Simulation summary

monoclinic In6NiRh5 (P2/m) / DFT-PBEsol / near-Fermi-level density of states (DOS, window half-width ≈ 0.4 eV): 0.427 states/eV per atom
Zr5Ru6Al (Immm), neutral Ru-on-Zr antisite (site 3 of 3), 24-atom cell / rSCAN / near-Fermi-level density of states (DOS, window half-width ≈ 0.4 eV): 0.466 states/eV per atom
beta-zirconium monosilicide (Cmcm), Cd dopant on a Zr site, 12.5% Cd substitution / DFT-PBEsol / near-Fermi-level density of states (DOS, window half-width ≈ 0.4 eV): 0.398 states/eV per atom
orthorhombic Cu2Y2Mg3 (Cmmm) / WC / near-Fermi-level density of states (DOS, window half-width ≈ 0.4 eV): 0.697 states/eV per atom
trigonal TaVCSi (P-3m1) / hybrid DFT (HSE06) / near-Fermi-level density of states (DOS, window half-width ≈ 0.4 eV): 0.293 states/eV per atom
cubic NiTa3 (Pm-3n) / WC / near-Fermi-level density of states (DOS, window half-width ≈ 0.4 eV): 1.027 states/eV per atom
A15 tantalum metal / SG4 / near-Fermi-level density of states (DOS, window half-width ≈ 0.4 eV): 1.053 states/eV per atom
trigonal Bi2In6Ni (P31m) / DFT (r2SCAN) / near-Fermi-level density of states (DOS, window half-width ≈ 0.4 eV): 0.450 states/eV per atom